Simulation summary

Calculations on O6 Th1 Ti1 Zr1(010) [Cm, #8] (d_slab = 5.8 Å) with hybrid DFT (HSE06) yield an average nearest-neighbor distance of 1.941 angstrom, a film thickness (nucleus to nucleus) of 5.018 angstrom and a closest atom–atom distance of 1.669 angstrom.

Calculations on a film with its surfaces parallel to the (110) planes of Ag6 Au1 Zn2 (slab thickness of about 11 Å, indexed in the ordered cell, Ag atoms nearest the surface replaced with Cu) with DFT-PBEsol yield an average nearest-neighbor distance of 2.601 angstrom, a thickness between the outermost atoms of 9.955 angstrom and a nearest-neighbor distance between a substituted site and the rest of the film of 2.448 angstrom.

Calculations on a film with its surfaces parallel to the (010) planes of Ag1 Ba1 (approximately 10 Å thick, with Cd on the outermost Ag sites) with DFT-PBEsol yield an average nearest-neighbor distance of 3.168 angstrom, a thickness between the outermost atoms of 7.470 angstrom and a nearest-neighbor distance between a substituted site and the rest of the film of 2.919 angstrom.

With hybrid DFT (HSE06), we obtain for the (100) surface of In2GaP2As [I-4m2] (6.1 Å film) an average nearest-neighbor distance of 2.481 angstrom, a film thickness (nucleus to nucleus) of 4.810 angstrom and a closest atom–atom distance of 2.367 angstrom.

Calculations on Ga1 In1 Sr1 Zn2(010) [Imm2, #44] (d_slab = 8.7 Å) with DFT (r2SCAN) yield an average nearest-neighbor distance of 2.725 angstrom, a film thickness (nucleus to nucleus) of 6.865 angstrom and a closest atom–atom distance of 2.501 angstrom.

Calculations on Co2 Sn1 Ti1(110) [P4/mmm, #123] (d_slab = 8.7 Å) with DFT-PBEsol yield an average nearest-neighbor distance of 2.450 angstrom, a film thickness (nucleus to nucleus) of 7.160 angstrom and a closest atom–atom distance of 2.374 angstrom.

Calculations on Hf1 Ir2 Zn1(110) [Fm-3m, #225] (d_slab = 6.6 Å) with DFT (r2SCAN) yield an average nearest-neighbor distance of 2.641 angstrom, a film thickness (nucleus to nucleus) of 4.987 angstrom and a closest atom–atom distance of 2.585 angstrom.

With DFT (r2SCAN), we obtain for N1 Ti1 Zr2(010) [Immm, #71] (d_slab = 6.1 Å) an average nearest-neighbor distance of 2.151 angstrom, a film thickness (nucleus to nucleus) of 4.337 angstrom and a closest atom–atom distance of 1.927 angstrom.

With DFT-PBEsol, we obtain for a (100) film of Ni2InSn2 (about 9 Å thick ({100} on the underlying tetragonal axes), with Si for the outermost Sn) an average nearest-neighbor distance of 2.450 angstrom, a thickness between the outermost atoms of 7.091 angstrom and a nearest-neighbor distance between a substituted site and the rest of the film of 2.301 angstrom.

Calculations on Cl6 La1 Rb3(010) [C2/m, #12] (d_slab = 12.0 Å) with hybrid DFT (HSE06) yield an average nearest-neighbor distance of 2.918 angstrom, a film thickness (nucleus to nucleus) of 11.51 angstrom and a closest atom–atom distance of 2.702 angstrom.

With DFT (r2SCAN), we obtain for the (100) surface of Pd4Si [P4/nbm] (11.0 Å film) an average nearest-neighbor distance of 2.338 angstrom, a film thickness (nucleus to nucleus) of 9.936 angstrom and a closest atom–atom distance of 2.258 angstrom.

With DFT (r2SCAN), we obtain for Nb5 Ru6 Ta1(001) [Immm, #71] (d_slab = 12.6 Å) an average nearest-neighbor distance of 2.646 angstrom, a film thickness (nucleus to nucleus) of 10.87 angstrom and a closest atom–atom distance of 2.553 angstrom.

With DFT-PBEsol, we obtain for Ba1 P2 Rh1 Ti1(100) [I-4m2, #119] (d_slab = 5.9 Å) an average nearest-neighbor distance of 2.524 angstrom, a film thickness (nucleus to nucleus) of 4.287 angstrom and a closest atom–atom distance of 2.286 angstrom.

With DFT (r2SCAN), we obtain for Co2 Ni3 Pt1(0001) [R-3m, #166] (d_slab = 12.4 Å) an average nearest-neighbor distance of 2.487 angstrom, a film thickness (nucleus to nucleus) of 10.46 angstrom and a closest atom–atom distance of 2.471 angstrom.

With DFT (r2SCAN), we obtain for the (101) surface of Nb3Si2 [P4/mbm] (6.2 Å film) an average nearest-neighbor distance of 2.512 angstrom, a film thickness (nucleus to nucleus) of 5.513 angstrom and a closest atom–atom distance of 2.365 angstrom.

Calculations on Co1 Ni2 Si4 Ti2(11-20) [P3m1, #156] (d_slab = 7.7 Å) with DFT (r2SCAN) yield an average nearest-neighbor distance of 2.296 angstrom, a film thickness (nucleus to nucleus) of 5.926 angstrom and a closest atom–atom distance of 2.222 angstrom.

With DFT (r2SCAN), we obtain for the (110) surface of Pd8Cu [I4/mmm] (11.5 Å film) an average nearest-neighbor distance of 2.686 angstrom, a film thickness (nucleus to nucleus) of 9.591 angstrom and a closest atom–atom distance of 2.674 angstrom.

With DFT-PBEsol, we obtain for Co2 Ni1 Pd1(11-20) [P-6m2, #187] (d_slab = 3.8 Å) an average nearest-neighbor distance of 2.357 angstrom, a film thickness (nucleus to nucleus) of 2.826 angstrom and a closest atom–atom distance of 2.189 angstrom.

With hybrid DFT (HSE06), we obtain for Cl6 K1 V1(110) [F-43m, #216] (d_slab = 10.2 Å) an average nearest-neighbor distance of 2.358 angstrom, a film thickness (nucleus to nucleus) of 10.61 angstrom and a closest atom–atom distance of 2.172 angstrom.

Calculations on Ga3 Rh1 Sr1(100) [I4mm, #107] (d_slab = 6.5 Å) with DFT (r2SCAN) yield an average nearest-neighbor distance of 2.620 angstrom, a film thickness (nucleus to nucleus) of 4.514 angstrom and a closest atom–atom distance of 2.425 angstrom.

With DFT (r2SCAN), we obtain for the (100) surface of Ca2Pd2Ga [C2/c] (19.1 Å film) an average nearest-neighbor distance of 2.704 angstrom, a film thickness (nucleus to nucleus) of 17.54 angstrom and a closest atom–atom distance of 2.485 angstrom.

Calculations on Mg1 Pt1 Rh1 Sc1(110) [F-43m, #216] (d_slab = 8.9 Å) with DFT (r2SCAN) yield an average nearest-neighbor distance of 2.681 angstrom, a film thickness (nucleus to nucleus) of 7.168 angstrom and a closest atom–atom distance of 2.599 angstrom.

Calculations on a film with its surfaces parallel to the (010) planes of K1 Li2 Sb1 (slab thickness of about 14 Å, indexed in the ordered cell, Li atoms nearest the surface replaced with Ag) with DFT-PBEsol yield an average nearest-neighbor distance of 2.859 angstrom, a thickness between the outermost atoms of 12.69 angstrom and a nearest-neighbor distance between a substituted site and the rest of the film of 2.588 angstrom.

Calculations on a film with its surfaces parallel to the (110) planes of Mg3 Sr4 (approximately 9 Å thick, with Ca on the outermost Mg sites) with DFT-PBEsol yield an average nearest-neighbor distance of 3.438 angstrom, a thickness between the outermost atoms of 6.283 angstrom and a nearest-neighbor distance between a substituted site and the rest of the film of 3.334 angstrom.